First-principles data

compound; space group; system; functional; remark; result; observed
ordered Ga₀.₇₅Al₀.₂₅Sb₀.₅As₀.₅; Pmm2, #25; +3% biaxial strain in the (100) plane, other dimensions held; r²SCAN; -; "mean nearest-neighbour (NN) spacing 2.586 Å; minimum first-shell distance around Al 2.523 Å; maximum distance from Al to its first-shell neighbors 2.696 Å"; -
half-Heusler TaFeSb; F4̄3m, #216; -1% biaxial strain in the (001) plane; WC; -; "harmonic mean of the directional hole effective masses 0.952 m0; ΔE vs. the undeformed cell 4.520 meV/atom; mean in-plane stress σ_∥ (positive = tensile) -4.074 GPa"; -
Hf2 N3 Nb1; Cmcm, #63; -; GGA-PBEsol; -; cell volume per atom 11.1 Å^3/atom; -
Ge5 Si1; Imm2, #44; -1% uniaxial strain along [100]; GGA-PBEsol; -; theoretical E_g 0.22 eV; -
Cr1 N1; I4/mmm, #139; +2.4% biaxial strain in the (001) plane; r²SCAN; doubtful; DOS within ~0.4 eV of E_F 0.133 states/eV per atom; -
PbSe; -; sheet; MS2; -; E_vac − E_VBM 4.42 eV; -
Cr3 W4; C2/m, #12; -; r²SCAN; doubtful: it includes the strain energy of another functional's geometry; E_form 0.23 eV per atom; -
ordered Sn₀.₁Si₀.₉; I4̄m2, #119; on the lattice of GeSi9; GGA-PBE; -; "mean nearest-neighbour (NN) spacing 2.362 Å; average distance from the Sn site to its 4 nearest neighbors 2.520 Å"; -
Au7 Fe1; I4/mmm, #139; -; GGA-PBEsol; -; "lattice parameter a 5.715 Å; c lattice constant 8.108 Å; ρ_calc 17.99 g cm⁻³; mean nearest-neighbour (NN) spacing 2.858 Å; minimum first-shell distance around Fe 2.858 Å; maximum distance from Fe to its first-shell neighbors 2.862 Å"; -
Fe1 Ni1 Pt1; P3m1, #156; +1% biaxial strain in the (0001) plane; PW91; -; magnetic moment 1.25 Bohr magnetons per atom; -
Ga2B2N3As; Pmm2; -; LDA; -; harmonic mean of the directional hole effective masses 1.068 m0; -
ordered GaTe₀.₅Se₀.₅; P3̄m1, #164; -1.5% uniaxial strain along [1-100]; PBE+D3(BJ); -; "lattice parameter a 3.893 Å; c lattice constant 16.31 Å; ρ_calc 5.318 g cm⁻³; mean nearest-neighbour (NN) spacing 2.510 Å; minimum first-shell distance around Se 2.512 Å; maximum distance from Se to its first-shell neighbors 2.525 Å"; -
ordered Rb₀.₅K₀.₅NbO₃; P4/mmm, #123; +0.8% uniaxial strain along [001]; r²SCAN; -; mean transverse strain ε_trans -0.134 %; -
Co1 Pd1 Ru2 Si8; R3m, #160; -; LDA; -; DOS within ~0.4 eV of E_F 0.368 states/eV per atom; -
Bi2 Se1; P3̄m1, #164; +1.2% uniaxial strain along [11-20]; PBE+D3(BJ); -; cell volume per atom 30.4 Å^3/atom; -
cubic BaTiO₃; -; +1.2% biaxial strain in the (111) plane; PBE+U; -; "ΔE vs. the undeformed cell 3.906 meV/atom; mean in-plane stress σ_∥ (positive = tensile) 4.078 GPa"; -
Ba2 O9 Sr1 Ti3; Cmmm, #65; at 10 GPa; GGA-PBEsol; -; electron effective mass m* 0.53 m0; -
TiMoSe3Te; -; sheet; GGA-PBEsol; -; "mean nearest-neighbour (NN) spacing 2.555 Å; distance between the outermost atomic planes 3.525 Å; lattice parameter a 3.375 Å; length of lattice vector b 5.909 Å; average distance from the Ti site to its 6 nearest neighbors 2.578 Å"; -
Mg5CdO6; C2/m; -; GGA-PBE; -; E_form -2.39 eV per atom; -
Pb3S2Se; P31m; -; r²SCAN; -; electron effective mass m* 0.29 m0; -
C1 Mo1 N3 Ta1 V2; P3m1, #156; -; r²SCAN; doubtful: it includes the strain energy of another functional's geometry; E_form -0.83 eV per atom; -
CaPbZr2O6; Amm2; -; GGA-PBEsol; -; "lattice parameter a 4.081 Å; length of lattice vector b 8.090 Å; c lattice constant 8.329 Å; ρ_calc 6.349 g cm⁻³; mean nearest-neighbour (NN) spacing 2.111 Å"; -
ordered TiS₀.₅SeTe₀.₅; P3m1, #156; -; LAK; -; DOS within ~0.2 eV of E_F 0.477 states/eV per atom; -
C2 Si1 Zr1; P3m1, #156; P3m1 order with 38% unlike pairs; PW91; doubtful: it includes the strain energy of another functional's geometry; configurational energy (P63mc ordering taken as zero) -39.18 meV/atom; -
zinc-blende ZnS; F4̄3m, #216; -; HSE06@PBE; -; theoretical minimum direct band gap 3.400 eV; band gap = 3.68 eV (zinc blende, direct, bulk)
MnFe3; P4/mmm; -1% biaxial strain in the (110) plane; GGA-PBE; -; cell volume per atom 11.2 Å^3/atom; -
La2AgPbSi2; Imm2; -; MACE-MPA-0 (machine-learned potential); without LO-TO splitting; highest Γ-point phonon frequency 300 cm-1; -
Cd5ZnSSe5; Cm; +1.2% uniaxial strain along [010]; PET-OMat-S (machine-learned potential); -; "ΔE vs. the undeformed cell 0.575 meV/atom; longitudinal stress in uniaxial tension (+) or compression (−) 0.551 GPa"; -
beta-Si₃N₄; P6₃/m, #176; started as P63; PW91; -; theoretical E_g 4.18 eV; Si3N4 (amorphous): band gap = 5.0 eV (298 K)
Fe3Li3Se4; Cm; -1.5% biaxial strain in the (001) plane; GGA-PBEsol; -; cell volume per atom 17.4 Å^3/atom; -
Ba2 La1 O6 Ta1; R3̄, #148; -; SevenNet-0 (machine-learned potential); -; cell volume per atom 16.6 Å^3/atom; -
In4 N1 P1 Sb2; R3m, #160; -; GGA-PBEsol; -; E_form 0.14 eV per atom; -